PtAu (P-3m1), neutral platinum vacancy (V_Pt), Pt-rich | r²SCAN (remark: ends as Au on Pt's site beside a vacancy of Au) | change in net magnetic moment: 0.0 μ_B
V2MoPd9 (P4/mmm) | r2SCAN+SOC | orbital magnetic moment of vanadium with spins along c: 0.003 μ_B | orbital magnetic moment of molybdenum with spins along c: -0.029 μ_B | orbital magnetic moment of vanadium with spins along the a axis: -0.004 μ_B | orbital magnetic moment of molybdenum with spins along the a axis: -0.023 μ_B
Ga on Cd2SeTe(001) | r²SCAN | specific interfacial energy: 0.35 J/m2
C8H5Mn2NO8 (P-1) | r2SCAN+SOC | magnetocrystalline anisotropy coefficient: 0.0065 MJ/m³ | magnetic anisotropy energy (MAE): 0.0049 meV per magnetic atom
high-temperature barium germanate, fluorine at the oxygen position (F_O), 4a site, fractional coordinates 0.24, 0.1, 0.59, growth limit where the defect forms most readily | r2SCAN with HSE06 band edges | formation energy with the Fermi level at midgap: 0.38 eV
YPt2Al (P63/mmc) | r²SCAN | principal EFG component V_zz at the Pt site: -6.43 ×10²¹ V/m² | η_Q(Pt): 0.00
Na2BiF6 (P42/mnm) | r²SCAN | ΔE_f: -2.6 eV per atom
Ba3InB9O18 (P63/m), free carriers (electrons) | r2SCAN+SOC | 300 K Seebeck coefficient when doped to 1e+20 carriers per cubic centimeter: -87 μV/K
LaIrSn2 (Cmcm) | r²SCAN | principal EFG component V_zz at the Ir site: -2.10 ×10²¹ V/m² | η_Q(Ir): 0.02
OsSi4As4 (P1) | r²SCAN | principal EFG component V_zz at the Os site: -4.10 ×10²¹ V/m² | η_Q(Os): 0.75 | magnitude of C_Q(Os): 85.4 MHz | highest nuclear quadrupole resonance frequency of osmium: 46.5 MHz
KPO3NH3 (P21/c), at 300 K | r²SCAN | percentage of the inverse lifetime of heat-carrying phonons due to four-phonon collisions: 10 | coherences' conductivity κ_C as a percentage of total lattice thermal conductivity: 21
MgAu2Ga (P63/mmc) | r²SCAN | magnitude of C_Q(Au): 137 MHz | highest nuclear quadrupole resonance frequency of gold: 68.7 MHz
K3ScSi2O7 (P63/mmc), electrons | r2SCAN+SOC | (S²σ/τ)_max at T = 900 K: 16 ×10¹⁰ W/(m K² s)
KNa2YSi6O15 (Imma), evaluated at temperature T = 300 K | r²SCAN | C_v-weighted anharmonic phonon linewidth as % of frequency: 2.3
Cs3CdH5 (I4/mcm), free carriers (electrons) | HSE06+SOC | (S²σ/τ)_max at room temperature: 11 ×10¹⁰ W/(m K² s) | (S²σ/τ)_max at T = 600 K: 32 ×10¹⁰ W/(m K² s) | (S²σ/τ)_max at T = 900 K: 57 ×10¹⁰ W/(m K² s)
Nb2NiAu (P4/mmm), 197Au Mössbauer parameters | r²SCAN | Mössbauer quadrupole splitting of gold: -1.55 mm/s | principal EFG component V_zz at the Au site: -14.6 ×10²¹ V/m² | η_Q(Au): 0.00